DFT results

Formula; Case; Theory; Remark; Core-level Sr 3d5/2 binding-energy shift (relative to Sr bonded to 10 C in gaseous Sr(C5Me5)2) [eV]
(101) surface of α-cristobalite SiO2 with a single-silanol density of 4.9 nm⁻²; "Sr atom (in C10H15Sr; bonded to 5 C, and to 4 O of the surface) of reacted Sr(C5Me5)2 (split into C10H15Sr (on O) and C10H16 (with H from the slab, with no bond to the surface)), coverage 0.61 per nm²"; HSE06 ΔSCF on r2SCAN+rVV10 geometries; "not checked against measurements; other products may be lower"; -0.22